[PBEsol] Ti2NbN3 (I4/mmm, no. 139), -1.2% biaxial strain in the (001) plane: calculated VBM–CBM gap = 0.00 eV
[PBEsol] CaPd2As2 (I4/mmm, no. 139), +1% biaxial strain in the (001) plane: density of states N(E) averaged over approximately EF ± 0.2 eV = 0.362 states/eV per atom, E_strain = 1.221 meV/atom, mean biaxial stress (tension positive) = 1.007 GPa